crystal	system	theory	remark	result
interstitial O near the interface of SiO2 on 4H-SiC(1-100)	0.1 Å into the amorphous SiO2 from interface 2, bonded to 3 Si at charge +2, bonded to 2 Si at charge -2	HSE06	one site in one model; includes a wider rearrangement of the stack; its rebonding leaves an atom further out short of a bond; the defect moves or rebonds away from this site; this method missed its lab check	effective Hubbard correlation energy U of the defect at charge 0 2.23 eV
a Ga vacancy near the interface of HfO2 on GaN(0001)	4.2 Å into the GaN from interface 2, the N face, (000-1), of GaN against HfO2, at a site bonded to 4 N	HSE06	one site in one model; the defect moves or rebonds away from this site; includes a wider rearrangement of the stack; not converged with the cell's size; this method missed its lab check	effective Hubbard correlation energy U of the defect at charge +3 1.14 eV
interstitial Si near the interface of HfO2/SiO2 on Si(001)	2.5 Å into the amorphous HfO2 from interface 2, the first interface of SiO2 with HfO2, bonded to 1 Hf + 3 O at charge +2, bonded to 1 Hf + 3 O at charge 0	r²SCAN	one site in one model; includes a wider rearrangement of the stack; not converged with the cell's size; the same calculation in HSE06 missed its lab check	effective Hubbard correlation energy U of the defect at charge +1 -0.46 eV
a-Ga-Zn-O (Ga:Zn = 5:1) containing an O_i defect	site hosting a peroxide (O₂²⁻) unit at defect charge 0, one O lying 1.92 and 2.02 Å from two Ga atoms, the other 1.99 Å from Zn and 2.05 Å from Ga	r²SCAN	a learned potential made the glass; not checked against measurements, and a related check on crystals missed; a single hole may be bound too weakly; one site in one model	effective correlation energy U_eff 0.09 eV
interstitial oxygen near the Si(001)/SiO2 interface (model 3)	depth of 2.4 Å in amorphous SiO2 from interface 1, 2 Si neighbor(s) in charge state 0, 2 Si neighbor(s) in charge state -2	HISS	one site in one model; the defect moves or rebonds away from this site; its depth differs with its charge; the same calculation in HSE06 missed its lab check	effective Hubbard correlation energy U of the defect at charge -1 0.85 eV
Ga vacancy near the interface of coherently strained In0.5Ga0.5As on InP(001)	depth 8.1 Å in In0.5Ga0.5As from interface 1, 4 As nearest neighbours	r²SCAN	one site in one model; a broken-symmetry spin state; the same calculation in HSE06 missed its lab check	effective Hubbard correlation energy U of the defect at charge -2 0.33 eV
an As vacancy near the interface of pseudomorphic In0.5Al0.5As on In0.5Ga0.5As(001)	0.7 Å into the In0.5Ga0.5As from interface 1, at a site bonded to 1 Al + 1 Ga + 2 In	HISS	one site in one model; the same calculation in HSE06 missed its lab check	effective Hubbard correlation energy U of the defect at charge +2 -0.56 eV; effective Hubbard correlation energy U of the defect at charge +1 1.39 eV; effective Hubbard correlation energy U of the defect at charge 0 -0.01 eV; effective Hubbard correlation energy U of the defect at charge -1 0.46 eV
near-interfacial O_i defect in an a-Al2O3/a-In3GaZn2O8 stack	2.4 Å inside amorphous In3GaZn2O8 from interface 1, 2×Ga + 1×O bonding in charge state +2, 2×Ga + 1×Zn in charge state -2	HSE06	one site in one model; the defect moves or rebonds away from this site; its depth differs with its charge; this method missed its lab check	effective Hubbard correlation energy U of the defect at charge 0 1.14 eV
N on O's site near the interface of amorphous Al2O3 on amorphous InGa3Zn2O8	5.2 Å into the amorphous Al2O3 from interface 1, at a site bonded to 4 Al	r²SCAN	one site in one model; includes a wider rearrangement of the stack; not converged with the cell's size; the same calculation in HSE06 missed its lab check	effective Hubbard correlation energy U of the defect at charge +4 0.18 eV; effective Hubbard correlation energy U of the defect at charge +3 0.33 eV; effective Hubbard correlation energy U of the defect at charge +2 0.07 eV; effective Hubbard correlation energy U of the defect at charge +1 -0.01 eV
a-In-Zn-O (In:Zn = 1:3) containing an O_i defect	where at net charge 0 the defect is a peroxide dumbbell, its two O ends bound to Zn at 1.98/2.04/2.42 Å and 1.98/2.04 Å respectively	HSE06 (relaxed in HSE06)	a learned potential made the glass; not checked against measurements, and a related check on crystals missed; one site in one model; includes a lasting rearrangement of the glass	effective correlation energy U_eff -0.99 eV
Ga vacancy near the interface of coherently strained Al0.5Ga0.5N on GaN(0001)	depth 1.6 Å in GaN, interface 2 = N-polar (000-1) GaN meeting Al0.5Ga0.5N, 4 N nearest neighbours	TASK	one site in one model; a broken-symmetry spin state; the same calculation in HSE06 missed its lab check	effective Hubbard correlation energy U of the defect at charge 0 0.78 eV
Al substituting for Si near the SiO2/Al0.25Ga0.75N interfaces on both polar faces	5.7 Å deep in a-SiO2 on N-face Al0.25Ga0.75N (000-1), interface 2, 4 O neighbours	TASK	one site in one model; the same calculation in HSE06 missed its lab check	effective Hubbard correlation energy U of the defect at charge 0 0.84 eV
a Ge vacancy near the interface of HfO2 on Ge(001)	7.5 Å into the Ge from interface 1, the upper (001) face of Ge against HfO2, at a site bonded to 4 Ge	HSE06	one site in one model; not converged with the cell's size; an unsure charge correction; this method missed its lab check	effective Hubbard correlation energy U of the defect at charge -3 0.30 eV
interstitial O near the interface of amorphous ZrO2 on amorphous Al2O3	4.3 Å into the amorphous ZrO2 from interface 1, bonded to 1 O + 2 Zr at charge +2, bonded to 3 Zr at charge -2	TASK	one site in one model; its depth differs with its charge; the same calculation in HSE06 missed its lab check	effective Hubbard correlation energy U of the defect at charge 0 1.57 eV; effective Hubbard correlation energy U of the defect at charge -1 -1.09 eV
Al vacancy near the interface of a Si3N4 layer on the polar faces of Al0.25Ga0.75N	depth 3.9 Å in Al0.25Ga0.75N, interface 2 = N-polar (000-1) Al0.25Ga0.75N meeting Si3N4, 4 N nearest neighbours	HISS	one site in one model; a nearby site is lower; a lower state of another sort isn't counted; the same calculation in HSE06 missed its lab check	effective Hubbard correlation energy U of the defect at charge -1 0.61 eV
interstitial O near the interface of amorphous HfO2 on amorphous InGa3Zn2O8	2.5 Å into the amorphous HfO2 from interface 1, bonded to 2 Hf + 1 O at charge +2, bonded to 3 Hf + 1 Zn at charge -2	HISS	one site in one model; the defect moves or rebonds away from this site; its depth differs with its charge; the same calculation in HSE06 missed its lab check	effective Hubbard correlation energy U of the defect at charge +1 -0.51 eV
Mo on Al's site near the interface of amorphous Al2O3 on amorphous InGaZnO4	0.6 Å into the amorphous Al2O3 from interface 2, at a site bonded to 4 O	TASK	one site in one model; includes a wider rearrangement of the stack; not converged with the cell's size; an unsure charge correction; the same calculation in HSE06 missed its lab check	effective Hubbard correlation energy U of the defect at charge +2 0.01 eV
near-interfacial O_i defect in an a-HfO2/a-InGaZnO4 stack	charge-dependent bonding (+2: 2 Hf + 1 O, -2: 3 Hf), 5.5 Å within a-HfO2 from interface 2	HSE06	one site in one model; the defect moves or rebonds away from this site; not converged with the cell's size; its depth differs with its charge; this method missed its lab check	effective Hubbard correlation energy U of the defect at charge -1 -0.46 eV
interstitial H close to the a-SiO2/(010)-oriented β-Ga2O3 interface	amorphous SiO2 layer, 1.6 Å away from interface 2, bonded to 1 oxygen when the charge is +1 and to 1 gallium when it is -1	TASK	one site in one model; the H stays a proton, with its electrons on the stack's own atoms; its depth differs with its charge; the same calculation in HSE06 missed its lab check	effective Hubbard correlation energy U of the defect at charge 0 -1.12 eV
Si vacancy near the interface in a HfO2/SiO2/Si0.75Ge0.25(001) stack, Si0.75Ge0.25 strained to Si	depth 4.5 Å into Si0.75Ge0.25 from interface 4 (bottom Si0.75Ge0.25(001)/SiO2 interface), bonded to 1 Ge and 3 Si	HSE06	one site in one model; includes a wider rearrangement of the stack; not converged with the cell's size; this method missed its lab check	effective Hubbard correlation energy U of the defect at charge +1 0.30 eV; effective Hubbard correlation energy U of the defect at charge 0 0.39 eV; effective Hubbard correlation energy U of the defect at charge -1 0.39 eV
near-interfacial O_i defect in an a-HfO2/a-In2O3 stack	charge-dependent bonding (+2: 2 Hf + 1 O, -2: 3 Hf), 2.5 Å within a-HfO2 from interface 1	HSE06	one site in one model; its depth differs with its charge; this method missed its lab check	effective Hubbard correlation energy U of the defect at charge +1 -0.87 eV
near-interface oxygen vacancy in a-Y2O3/a-SiO2	z = 1.7 Å into a-Y2O3 (z = 0 at interface 1), bonding neighbors: 4 Y	HSE06	one site in one model; not converged with the cell's size; a lower structure may be missing; this method missed its lab check	effective Hubbard correlation energy U of the defect at charge +1 -0.61 eV
a Ge vacancy near the interface of SiO2 on Si0.5Ge0.5(001) strained to Si	6.2 Å into the Si0.5Ge0.5 from interface 2, at a site bonded to 2 Ge + 2 Si	HSE06	one site in one model; a nearby site is lower; a lower state of another sort isn't counted; not converged with the cell's size; this method missed its lab check	effective Hubbard correlation energy U of the defect at charge -2 0.82 eV
near-interface oxygen vacancy in a-La2O3/a-HfO2	z = 5.2 Å into a-HfO2 (z = 0 at interface 2), bonding neighbors: 3 Hf	TASK	one site in one model; includes a wider rearrangement of the stack; not converged with the cell's size; a lower structure may be missing; the same calculation in HSE06 missed its lab check	effective Hubbard correlation energy U of the defect at charge +1 -0.52 eV
H_i near HfO2/Ga-terminated GaAs(001)	2.5 Å into the GaAs from interface 2, the lower cation-terminated (001) face of GaAs against HfO2, bonded to 1 As at charge +1, bonded to 1 Ga at charge -1	TASK	one site in one model; the same calculation in HSE06 missed its lab check	effective Hubbard correlation energy U of the defect at charge 0 -0.92 eV
an In vacancy near the interface of Al2O3 on cation-terminated In0.5Ga0.5As(001)	6.4 Å into the In0.5Ga0.5As from interface 2, the lower cation-terminated (001) face of In0.5Ga0.5As against Al2O3, at a site bonded to 4 As	HSE06	one site in one model; this method missed its lab check	effective Hubbard correlation energy U of the defect at charge -2 0.35 eV
near-interface nitrogen vacancy in a-Al2O3/a-Si3N4	z = 5.2 Å into a-Si3N4 (z = 0 at interface 2), bonding neighbors: 3 Si	HSE06	one site in one model; not converged with the cell's size; this method missed its lab check	effective Hubbard correlation energy U of the defect at charge -2 -1.09 eV
a Si vacancy near the interface of Si4O5N2 on Si(001)	3.4 Å into the Si from interface 1, at a site bonded to 4 Si	HISS	one site in one model; a nearby site is lower; a lower state of another sort isn't counted; a broken-symmetry spin state; the same calculation in HSE06 missed its lab check	effective Hubbard correlation energy U of the defect at charge +1 0.25 eV; effective Hubbard correlation energy U of the defect at charge 0 0.88 eV
a Mo vacancy near the interface of amorphous HfO2 on monolayer MoS2	3.0 Å into the monolayer MoS2 from interface 1, at a site bonded to 6 S	HSE06+D3(BJ)	one site in one model; includes a wider rearrangement of the stack; the carrier is trapped on other atoms nearby; not converged with the cell's size; this method missed its lab check	effective Hubbard correlation energy U of the defect at charge +3 0.59 eV; effective Hubbard correlation energy U of the defect at charge +2 0.10 eV; effective Hubbard correlation energy U of the defect at charge +1 0.51 eV; effective Hubbard correlation energy U of the defect at charge 0 0.23 eV; effective Hubbard correlation energy U of the defect at charge -1 -0.13 eV
S-on-O substitution near the interface between an amorphous HfO2 overlayer and a WS2 monolayer	z = 6.0 Å into a-HfO2 (z = 0 at interface 1), bonding neighbors: 3 Hf	HSE06+D3(BJ)	one site in one model; this method missed its lab check	effective Hubbard correlation energy U of the defect at charge +1 -1.22 eV
O vacancy near the interface between monoclinic ZrO2(001) and amorphous SiO2, ZrO2 on top	d = 1.8 Å from interface 2 into the monoclinic ZrO2 layer, site with 3 Zr nearest neighbours	HSE06	one site in one model; not converged with the cell's size; this method missed its lab check	effective Hubbard correlation energy U of the defect at charge +1 0.06 eV
interstitial C near the interface of Al2O3 on 4H-SiC(0001)	4.0 Å into the amorphous Al2O3 from interface 2, the C face, (000-1), of 4H-SiC against Al2O3, bonded to 1 Al + 2 O at charge +2, bonded to 5 Al at charge -4	r²SCAN	one site in one model; includes a wider rearrangement of the stack; not converged with the cell's size; its depth differs with its charge; the same calculation in HSE06 missed its lab check	effective Hubbard correlation energy U of the defect at charge 0 2.46 eV; effective Hubbard correlation energy U of the defect at charge -1 -1.16 eV; effective Hubbard correlation energy U of the defect at charge -2 0.35 eV